First-principles data

1. monoclinic W3NbS2Se6 (Cm): GGA-PBE (remark: doubtful: the average over energy may be far from the value at the Fermi level itself, and can even change the other way) density of states within about 0.4 eV of the Fermi energy 0.269 states/eV per atom
2. t-zirconium(IV) oxide, -1.2% isotropic strain within the (001) plane: CHGNet 0.3.0 (machine-learned potential) strain energy 4.066 meV/atom, mean in-plane stress (negative in compression) -4.998 GPa
3. rhombohedral Li2Na3F5 (R-3m): GGA-PBE computed direct band gap 6.962 eV
4. tetragonal WSe3 (tungsten triselenide) (P4/ncc), -0.5% isotropic strain within the (001) plane: optB88-vdW mean atomic volume 29.6 Å^3/atom
5. RuIrGeSi (P4mm): SevenNet-l3i5 (machine-learned potential) (remark: without LO-TO splitting) top zone-centre optical mode 330 1/cm
6. rhombohedral PbSiAs2 (R3m), using the PbSiSb2 cell parameters: GGA-PBEsol mean distance to the closest neighbouring atom 2.628 Å, first-shell ⟨d⟩ at the As site 2.715 Å
7. RbMn3TaO9 (P-6c2): PBE+U mean atomic volume 17.3 Å^3/atom
8. hexagonal trilithium antimonide (P63/mmc): r²SCAN electron effective mass m* 0.29 m_e
9. monoclinic InCuBr4 (C2/m), using the CuGaBr4 cell parameters: GGA-PBE computed direct band gap 0.497 eV
10. monoclinic Nb2TaSb3 (Cm): PET-OMat-S+D3(BJ) (machine-learned potential) bulk modulus B 141 GPa
11. monoclinic PdMgTe4 (P21/c): r²SCAN density of states within about 0.4 eV of the Fermi energy 0.430 states/eV per atom
12. hexagonal Pd2Co2SiGe (P-6m2): GGA-PBEsol (remark: not the ground state) mean atomic volume 12.7 Å^3/atom